Simulation summary

Task: estimate the HSE06 result for Sr6GeN2(110) surface (C2/m, monoclinic) (d_slab = 9.5 Å) (remark: doubtful: it includes the strain energy of another functional's geometry).
Answer: surface energy γ 0.40 J/m^2

Q: What does PBEsol give for PtPd5GeSi2 (Amm2, orthorhombic)?
A: The V/N is 14.3 A^3/atom.